Simulation summary

- Hf2Ti2C3N in R3m: PBEsol mean density of states in a window of roughly ±0.2 eV centred on EF 0.175 states/eV per atom
- Ni3Cu3Sn2 in Pmm2, +3% biaxial (100) strain at constant perpendicular cell length: r2SCAN average nearest-neighbor distance 2.612 Å, shortest Ni–X distance (X in the first shell) 2.611 Å, longest center-to-vertex distance in the Ni coordination polyhedron 2.814 Å
- InAlO3 in R3: PBEsol volume per atom 11.2 A^3/atom
- fluorite-type CoSi2 in Fm-3m, (001) biaxial strain, ε = -3%: vdW-DF mean density of states in a window of roughly ±0.2 eV centred on EF 0.381 states/eV per atom, mean carrier speed at the Fermi energy 6.774 10⁵ m/s, strain energy 12.77 meV atom⁻¹, mean in-plane normal stress in the tension-positive convention -5.066 GPa
- TlSbO3 in R-3: LDA (remark: doubtful: it relaxed to a cell whose proportions differ from the given one's by over 8%) direction-averaged hole mass mh (harmonic mean) 2.316 m₀
- Ga5AlAs6 in Cm: PBE a-axis lattice constant 7.057 Å, b lattice parameter 12.22 Å, c lattice constant 7.056 Å, density ρ 4.775 g cm⁻³, average nearest-neighbor distance 2.491 Å, angle β between the conventional lattice vectors a and c 109.5 deg
- Zn3InGaO6 in R3m, under 6 GPa: r2SCAN+rVV10 calculated band gap Eg 1.57 eV; vs experiment: Zn3InGaO6 (amorphous): optical gap = 2.95 eV (298 K, nominal target composition, film Zn content differs, Tauc plot)
- WMoSe4, sheet, isotropic in-plane strain of +1%: Stillinger-Weber (force field) wavenumber of the lowest-lying optical phonon at the Brillouin zone centre (negative if imaginary) 121.2 cm⁻¹
- GeZrO4 in Pc: r2SCANh calculated min. direct gap 5.115 eV
- t-HfO2: r2SCAN calculated min. direct gap 5.339 eV; vs experiment: HfO2 (phase not stated): smallest direct gap = 5.9 eV
- B12PbSn in P4/mmm, at 3 GPa: PBE (remark: doubtful) direction-averaged hole mass mh (harmonic mean) 0.408 m₀
- W2SSe3 in P3m1, (0001) biaxial strain, ε = +0.75%: LDA volume per atom 19.1 A^3/atom
- W3MoSe8 in Imm2, -2.25% biaxial strain in the (010) plane: HSE06 calculated band gap Eg 1.39 eV
- rutile-type MgH2: r2SCAN (remark: without LO-TO splitting) highest phonon wavenumber at q = 0 (without LO–TO splitting) 1517 cm⁻¹
- Zn3InScO6 in R3m, using the Zn3InAlO6 cell parameters: PBE calculated min. direct gap 1.464 eV
- Mg2ZnO3 in I4/mmm, +1.5% biaxial (001) strain at constant perpendicular cell length: SevenNet-0 (machine-learned potential) strain energy 4.683 meV atom⁻¹, mean in-plane normal stress in the tension-positive convention 4.926 GPa